Computed values

| crystal | case | theory | remark | result |
|---|---|---|---|---|
| the aqueous cleavage of the Ge-Ge bond of GeH(GeH3)2-GeH3 (a cluster model of germanium) by acid hydrolysis with H3O⁺ | 3 further explicit waters, etchant at 1 mol/L, dissociative path | ωB97M-V/SMD//B3LYP-D4 | this method missed its lab check; the change with temperature is unreliable; ωB97M-V's barriers for Ge and SiGe are far above those from measured etch rates | Gibbs energy barrier at 80 °C (largest rise from the reactants or any minimum reached first) 202.7 kJ/mol; log10 of the Eyring rate per bond in s⁻¹ (80 °C, 1 mol/L of etchant) -17.1; Gibbs energy barrier at 160 °C (largest rise from the reactants or any minimum reached first) 216.6 kJ/mol; log10 of the Eyring rate per bond in s⁻¹ (160 °C, 1 mol/L of etchant) -13.2 |
| cleavage of the Ge–O bond by H3PO4 in water for the Ge(OH)3-OSiH3 cluster model of oxidized SiGe | 1 M etchant, 4 more waters treated explicitly, associative channel | ωB97M-V/SMD//B3LYP-D4 | this method missed its lab check; the change with temperature is unreliable | Gibbs energy barrier at 80 °C (largest rise from the reactants or any minimum reached first) 62.0 kJ/mol; log10 of the Eyring rate per bond in s⁻¹ (80 °C, 1 mol/L of etchant) 3.7; Gibbs energy barrier at 160 °C (largest rise from the reactants or any minimum reached first) 80.6 kJ/mol; log10 of the Eyring rate per bond in s⁻¹ (160 °C, 1 mol/L of etchant) 3.2 |
| the aqueous cleavage of the Si-N bond of Si(CH3)(NH2)2-NHSiH3 (a cluster model of SiCN) by HO2⁻ (keeping its O-O bond) | 3 further explicit waters, etchant at 1 mol/L, associative path | ωB97M-V/SMD//B3LYP-D4 | this method missed its lab check; the change with temperature is unreliable; ωB97M-V's Si-N barriers are far below those from measured etch rates | Gibbs energy barrier at 80 °C (largest rise from the reactants or any minimum reached first) 78.3 kJ/mol; log10 of the Eyring rate per bond in s⁻¹ (80 °C, 1 mol/L of etchant) 1.3 |
| aqueous Si–N bond cleavage in Si(NHSiH3)2(NH2)-NH2 (Si3N4 cluster model) by H2O with the assistance of NH3 | 1 M etchant, 3 more waters treated explicitly, associative channel | ωB97M-V/SMD//B3LYP-D4 | this method missed its lab check; the change with temperature is unreliable; ωB97M-V's Si-N barriers are far below those from measured etch rates | Gibbs energy barrier at 80 °C (largest rise from the reactants or any minimum reached first) 85.6 kJ/mol; log10 of the Eyring rate per bond in s⁻¹ (80 °C, 1 mol/L of etchant) 0.2 |
| H2O2-induced oxidation in water of the Ge–Si linkage in a Ge(SiH3)(OH)2–SiH3 cluster representing SiGe | additional explicit waters: none, etchant: 1 mol/L, oxidation mechanism: stepwise | ωB97M-V/SMD//B3LYP-D4 | this method missed its lab check; the change with temperature is unreliable; ωB97M-V's barriers for Ge and SiGe are far above those from measured etch rates | Gibbs energy barrier at 80 °C (largest rise from the reactants or any minimum reached first) 118.6 kJ/mol; log10 of the Eyring rate per bond in s⁻¹ (80 °C, 1 mol/L of etchant) -4.7 |
| the aqueous cleavage of the Si-H bond of SiH(SiH3)F-H (a cluster model of silicon) by OH⁻ | 3 further explicit waters, etchant at 1 mol/L, associative path | ωB97M-V/SMD//B3LYP-D4 | this method missed its lab check; the change with temperature is unreliable; another path, with a much lower barrier, may be taken instead; rough, as its top isn't a saddle | Gibbs energy barrier at 80 °C (largest rise from the reactants or any minimum reached first) 41.8 kJ/mol; log10 of the Eyring rate per bond in s⁻¹ (80 °C, 1 mol/L of etchant) 6.7 |
| Si-O bond breaking by H2O in the water-solvated Si(OH)F2-OSiH3 cluster model of SiO2 | associative route in pure H₂O, 4 explicit waters in addition to the reactants | ωB97M-V/SMD//B3LYP-D4 | this method missed its lab check; the change with temperature is unreliable | Gibbs energy barrier at 80 °C (largest rise from the reactants or any minimum reached first) 55.2 kJ/mol; log10 of the Eyring rate per bond in s⁻¹ (80 °C, in pure water) 4.7; Gibbs energy barrier at 160 °C (largest rise from the reactants or any minimum reached first) 71.8 kJ/mol; log10 of the Eyring rate per bond in s⁻¹ (160 °C, in pure water) 4.3 |
| Si-H bond oxidation by H2O2 in aqueous solution (Si cluster model Si(SiH3)3-H) | no supplementary explicit waters, 1 mol·L⁻¹ etchant, one-step oxidation pathway | ωB97M-V/SMD//B3LYP-D4 | this method missed its lab check; the change with temperature is unreliable; a closed shell was kept, though an open one is lower; B3LYP-D4 and ωB97M-V disagree, so the saddle may be misplaced; probably too high, as this functional overestimates saddles with a long O-O bond | Gibbs energy barrier at 80 °C (largest rise from the reactants or any minimum reached first) 191.3 kJ/mol; log10 of the Eyring rate per bond in s⁻¹ (80 °C, 1 mol/L of etchant) -15.4 |
| aqueous oxidation of the Si-Sb bond of Si(OH)3-SbH2 (a cluster model of antimony-doped silicon) by peracetic acid | single-step oxidation in 1 M etchant, 3 extra water molecules treated explicitly | ωB97M-V/SMD//B3LYP-D4 | this method missed its lab check; the change with temperature is unreliable | Gibbs energy barrier at 80 °C (largest rise from the reactants or any minimum reached first) 85.5 kJ/mol; log10 of the Eyring rate per bond in s⁻¹ (80 °C, 1 mol/L of etchant) 0.2 |
| aqueous cleavage of the Ge-Ge bond of GeH2-Ge on an edge of a ten-atom cage cut from germanium and capped with H, as on a (100) face (a cluster model of germanium) by OH⁻ | 3 additional explicit water molecules, 1 M etchant, direct pathway without adduct formation | ωB97M-V/SMD//B3LYP-D4 | this method missed its lab check; the change with temperature is unreliable; ωB97M-V's barriers for Ge and SiGe are far above those from measured etch rates | Gibbs energy barrier at 80 °C (largest rise from the reactants or any minimum reached first) 127.1 kJ/mol; log10 of the Eyring rate per bond in s⁻¹ (80 °C, 1 mol/L of etchant) -5.9 |
| the aqueous cleavage of the Si-Ge bond of SiF3-Ge(GeH3)3 (a cluster model of SiGe) by HF | 3 further explicit waters, etchant at 1 mol/L, associative path | ωB97M-V/SMD//B3LYP-D4 | this method missed its lab check; the change with temperature is unreliable; B3LYP-D4 and ωB97M-V disagree, so the saddle may be misplaced; a lower path may exist; ωB97M-V's barriers for Ge and SiGe are far above those from measured etch rates | Gibbs energy barrier at 80 °C (largest rise from the reactants or any minimum reached first) 82.6 kJ/mol; log10 of the Eyring rate per bond in s⁻¹ (80 °C, 1 mol/L of etchant) 0.6 |
| Si–Ge bond scission in Si(OH)3-GeH3, a molecular model of SiGe, via acidic hydrolysis with H3O⁺ in water | 1 M etchant, 3 more waters treated explicitly, associative channel | ωB97M-V/SMD//B3LYP-D4 | this method missed its lab check; the change with temperature is unreliable; probably too high, as the hydronium must stay beside the bond; ωB97M-V's barriers for Ge and SiGe are far above those from measured etch rates | Gibbs energy barrier at 80 °C (largest rise from the reactants or any minimum reached first) 136.2 kJ/mol; log10 of the Eyring rate per bond in s⁻¹ (80 °C, 1 mol/L of etchant) -7.3; Gibbs energy barrier at 160 °C (largest rise from the reactants or any minimum reached first) 153.4 kJ/mol; log10 of the Eyring rate per bond in s⁻¹ (160 °C, 1 mol/L of etchant) -5.5 |
| Ge(OH)3-OSiH3 + F⁻(aq) (Ge–O cleavage, SiGe oxide cluster model) | 1 M etchant, 4 more waters treated explicitly, associative channel | ωB97M-V/SMD//B3LYP-D4 | this method missed its lab check; the change with temperature is unreliable | Gibbs energy barrier at 80 °C (largest rise from the reactants or any minimum reached first) 66.6 kJ/mol; log10 of the Eyring rate per bond in s⁻¹ (80 °C, 1 mol/L of etchant) 3.0 |
| breaking of the silicon-silicon bond in SiF3-SiH2F (a molecular model of silicon) by the HF2⁻ ion in water | 1 M etchant, 3 more waters treated explicitly, associative channel | ωB97M-V/SMD//B3LYP-D4 | this method missed its lab check; the change with temperature is unreliable | Gibbs energy barrier at 80 °C (largest rise from the reactants or any minimum reached first) 55.9 kJ/mol; log10 of the Eyring rate per bond in s⁻¹ (80 °C, 1 mol/L of etchant) 4.6 |
| H3O⁺-mediated hydrolytic rupture of the Mo–N bond of the oxidized molybdenum nitride surface model MoO2(OH)-NHMoO2OH in aqueous acid | 1 M etchant, +3 explicit H2O, hydrolytic cleavage | ωB97M-V/SMD//B3LYP-D4 | this method missed its lab check; the change with temperature is unreliable; the metal has fewer neighbors than in many solids, so may react far more easily than its film; the metal may hold too few waters; ωB97M-V's barriers on metals are below measured ones; forms with a further bridge, which can be much lower, were left out | Gibbs energy barrier at 80 °C (largest rise from the reactants or any minimum reached first) 36.0 kJ/mol; log10 of the Eyring rate per bond in s⁻¹ (80 °C, 1 mol/L of etchant) 7.5; Gibbs energy barrier at 160 °C (largest rise from the reactants or any minimum reached first) 46.6 kJ/mol; log10 of the Eyring rate per bond in s⁻¹ (160 °C, 1 mol/L of etchant) 7.3 |
| aqueous oxidation of the Ge-Ge bond of GeH3-GeH3 (a cluster model of germanium) by peracetic acid with HF | 1 mol dm⁻³ preassociated etchant, 3 further water molecules treated explicitly, oxidation in one elementary step | ωB97M-V/SMD//B3LYP-D4 | this method missed its lab check; the change with temperature is unreliable; B3LYP-D4 and ωB97M-V disagree, so the saddle may be misplaced; probably too high, as this functional overestimates saddles with a long O-O bond; ωB97M-V's barriers for Ge and SiGe are far above those from measured etch rates | Gibbs energy barrier at 80 °C (largest rise from the reactants or any minimum reached first) 169.0 kJ/mol; log10 of the Eyring rate per bond in s⁻¹ (80 °C, 1 mol/L of preassociated etchant) -12.1 |
| NH3-assisted H2O2 oxidation of the Si-Si bond of the Si model cluster SiH2F-SiH3 in aqueous solution | +3 explicit H2O, [preassociated etchant] = 1 M, stepwise oxidation | ωB97M-V/SMD//B3LYP-D4 | this method missed its lab check; the change with temperature is unreliable | Gibbs energy barrier at 80 °C (largest rise from the reactants or any minimum reached first) 42.5 kJ/mol; log10 of the Eyring rate per bond in s⁻¹ (80 °C, 1 mol/L of preassociated etchant) 6.6 |
| Si–N bond cleavage by H3PO4 together with H3O⁺ in the silicon nitride cluster model Si(NH2)F2-N(SiH3)2 in aqueous solution | 3 extra explicit H2O, [preassociated etchant] = 1 M, associative mechanism | ωB97M-V/SMD//B3LYP-D4 | this method missed its lab check; the change with temperature is unreliable; probably overstates the barrier, as another protonated group would leave first; ωB97M-V's Si-N barriers are far below those from measured etch rates | Gibbs energy barrier at 80 °C (largest rise from the reactants or any minimum reached first) 32.3 kJ/mol; log10 of the Eyring rate per bond in s⁻¹ (80 °C, 1 mol/L of preassociated etchant) 8.1; Gibbs energy barrier at 160 °C (largest rise from the reactants or any minimum reached first) 38.4 kJ/mol; log10 of the Eyring rate per bond in s⁻¹ (160 °C, 1 mol/L of preassociated etchant) 8.3 |
| aqueous Sc-O scission with F⁻ as the etching species (Sc(OH)2(H2O)-OSc(OH)2(H2O) cluster for Sc2O3) | 3 added explicit waters, c(etchant) = 1 mol/L, via initial addition of the new group to the metal | ωB97M-V/SMD//B3LYP-D4 | this method missed its lab check; the change with temperature is unreliable; the metal has fewer neighbors than in many solids, so may react far more easily than its film; the metal may hold too few waters; ωB97M-V's barriers on metals are below measured ones; forms with a further bridge, which can be much lower, were left out | Gibbs energy barrier at 80 °C (largest rise from the reactants or any minimum reached first) 30.6 kJ/mol; log10 of the Eyring rate per bond in s⁻¹ (80 °C, 1 mol/L of etchant) 8.3 |
| breaking of the silicon-silicon bond in Si(SiH3)2(OH)-SiH3 (a molecular model of silicon) by the OH⁻ ion in water | 1 M etchant, 4 more waters treated explicitly, associative channel | ωB97M-V/SMD//B3LYP-D4 | this method missed its lab check; the change with temperature is unreliable | Gibbs energy barrier at 80 °C (largest rise from the reactants or any minimum reached first) 39.1 kJ/mol; log10 of the Eyring rate per bond in s⁻¹ (80 °C, 1 mol/L of etchant) 7.1 |
| the aqueous cleavage of the Si-C bond of Si(OH)-CH2 at a corner of the cage Si4(CH2)6, whose other corners bear H (a cluster model of SiC) by OH⁻ | 3 further explicit waters, etchant at 1 mol/L, associative path | ωB97M-V/SMD//B3LYP-D4 | this method missed its lab check; the change with temperature is unreliable | Gibbs energy barrier at 80 °C (largest rise from the reactants or any minimum reached first) 136.0 kJ/mol; log10 of the Eyring rate per bond in s⁻¹ (80 °C, 1 mol/L of etchant) -7.2 |
| Ti–N bond scission by HCl(aq) in the TiF3-NHTi(OH)3 cluster model of an oxidized Ti nitride surface | microsolvated by 3 additional H2O, c(preassociated etchant) = 1 mol/L, entering ligand first adds to the metal center | ωB97M-V/SMD//B3LYP-D4 | this method missed its lab check; the change with temperature is unreliable; the metal has fewer neighbors than in many solids, so may react far more easily than its film; the metal may hold too few waters; ωB97M-V's barriers on metals are below measured ones; forms with a further bridge, which can be much lower, were left out | Gibbs energy barrier at 80 °C (largest rise from the reactants or any minimum reached first) 37.5 kJ/mol; log10 of the Eyring rate per bond in s⁻¹ (80 °C, 1 mol/L of preassociated etchant) 7.3 |
| OH⁻-mediated Ti–O bond cleavage in the TiF3-OSi(OH)3 cluster model of titanium silicate in aqueous solution | 1 M etchant, +3 explicit H2O, hydrolytic cleavage | ωB97M-V/SMD//B3LYP-D4 | this method missed its lab check; the change with temperature is unreliable; the metal has fewer neighbors than in many solids, so may react far more easily than its film; the metal may hold too few waters; ωB97M-V's barriers on metals are below measured ones; forms with a further bridge, which can be much lower, were left out | Gibbs energy barrier at 80 °C (largest rise from the reactants or any minimum reached first) 25.7 kJ/mol; log10 of the Eyring rate per bond in s⁻¹ (80 °C, 1 mol/L of etchant) 9.1 |
| the aqueous cleavage of the Al-N bond of Al(OH)2(H2O)-NH2 (a cluster model of AlN) by OH⁻ | 3 further explicit waters, etchant at 1 mol/L, hydrolysis | ωB97M-V/SMD//B3LYP-D4 | this method missed its lab check; the change with temperature is unreliable; the metal has fewer neighbors than in many solids, so may react far more easily than its film; the metal may hold too few waters; ωB97M-V's barriers on metals are below measured ones | Gibbs energy barrier at 80 °C (largest rise from the reactants or any minimum reached first) 2.8 kJ/mol; log10 of the Eyring rate per bond in s⁻¹ (80 °C, 1 mol/L of etchant) 12.4 |
| the aqueous cleavage of the Sc-N bond of ScF2(H2O)-NHSc(OH)2(H2O) (a cluster model of ScN) by H2O2 (keeping its O-O bond) | 3 further explicit waters, etchant at 1 mol/L, a path on which the metal first binds the new group | ωB97M-V/SMD//B3LYP-D4 | this method missed its lab check; the change with temperature is unreliable; the metal has fewer neighbors than in many solids, so may react far more easily than its film; the metal may hold too few waters; ωB97M-V's barriers on metals are below measured ones; forms with a further bridge, which can be much lower, were left out | Gibbs energy barrier at 80 °C (largest rise from the reactants or any minimum reached first) 50.2 kJ/mol; log10 of the Eyring rate per bond in s⁻¹ (80 °C, 1 mol/L of etchant) 5.4 |
| wet-etch step in which HF in water breaks the Sc-N bond of the ScN cluster model Sc(OH)F(H2O)-NHSc(OH)2(H2O) | 3 added explicit waters, c(etchant) = 1 mol/L, via initial addition of the new group to the metal | ωB97M-V/SMD//B3LYP-D4 | this method missed its lab check; the change with temperature is unreliable; the metal has fewer neighbors than in many solids, so may react far more easily than its film; the metal may hold too few waters; ωB97M-V's barriers on metals are below measured ones; forms with a further bridge, which can be much lower, were left out | Gibbs energy barrier at 80 °C (largest rise from the reactants or any minimum reached first) 41.6 kJ/mol; log10 of the Eyring rate per bond in s⁻¹ (80 °C, 1 mol/L of etchant) 6.7 |
| the aqueous cleavage of the Si-Si bond of SiF3-Si(SiH3)2GeH3 (a cluster model of SiGe) by OH⁻ | 3 further explicit waters, etchant at 1 mol/L, associative path | ωB97M-V/SMD//B3LYP-D4 | this method missed its lab check; the change with temperature is unreliable | Gibbs energy barrier at 80 °C (largest rise from the reactants or any minimum reached first) 47.6 kJ/mol; log10 of the Eyring rate per bond in s⁻¹ (80 °C, 1 mol/L of etchant) 5.8 |
| Si-O bond breaking by OH⁻(aq) in SiO2 modeled as a Si(OH)F2-OSiH3 cluster | no additional explicit waters, 1 M etchant, associative pathway | ωB97M-V/SMD//B3LYP-D4 | this method missed its lab check; the change with temperature is unreliable; with so few waters the barrier may be far off | Gibbs energy barrier at 80 °C (largest rise from the reactants or any minimum reached first) 71.9 kJ/mol; log10 of the Eyring rate per bond in s⁻¹ (80 °C, 1 mol/L of etchant) 2.2 |
| the aqueous cleavage of the Si-N bond of Si(NH2)(OH)2-NHSiH3 (a cluster model of silicon nitride) by two HF | 3 further explicit waters, etchant at 1 mol/L, its parts already together, associative path | ωB97M-V/SMD//B3LYP-D4 | this method missed its lab check; the change with temperature is unreliable; probably overstates the barrier, as another protonated group would leave first; ωB97M-V's Si-N barriers are far below those from measured etch rates | Gibbs energy barrier at 80 °C (largest rise from the reactants or any minimum reached first) 31.3 kJ/mol; log10 of the Eyring rate per bond in s⁻¹ (80 °C, 1 mol/L of preassociated etchant) 8.2 |
| water attack on the Ge-H bond of the Ge(SiH3)3-H cluster (model for SiGe), aided by NH3, in aqueous solution | 3 additional explicit water molecules, 1 M etchant, direct pathway without adduct formation | ωB97M-V/SMD//B3LYP-D4 | this method missed its lab check; the change with temperature is unreliable; ωB97M-V's barriers for Ge and SiGe are far above those from measured etch rates | Gibbs energy barrier at 80 °C (largest rise from the reactants or any minimum reached first) 157.6 kJ/mol; log10 of the Eyring rate per bond in s⁻¹ (80 °C, 1 mol/L of etchant) -10.4 |
| the aqueous oxidation of the Si-Ge bond of Si(GeH3)(OH)2-GeH3 (a cluster model of SiGe) by H2O2 | 6 further explicit waters, etchant at 1 mol/L, multistep oxidation | ωB97M-V/SMD//B3LYP-D4 | this method missed its lab check; the change with temperature is unreliable; ωB97M-V's barriers for Ge and SiGe are far above those from measured etch rates | Gibbs energy barrier at 80 °C (largest rise from the reactants or any minimum reached first) 93.3 kJ/mol; log10 of the Eyring rate per bond in s⁻¹ (80 °C, 1 mol/L of etchant) -0.9 |
| HF2⁻-induced splitting of the Si–N bond of the water-solvated silicon nitride cluster SiF3-NHSiH3 | 1 M etchant, 4 more waters treated explicitly, associative channel | ωB97M-V/SMD//B3LYP-D4 | this method missed its lab check; the change with temperature is unreliable; ωB97M-V's Si-N barriers are far below those from measured etch rates | Gibbs energy barrier at 80 °C (largest rise from the reactants or any minimum reached first) 33.5 kJ/mol; log10 of the Eyring rate per bond in s⁻¹ (80 °C, 1 mol/L of etchant) 7.9 |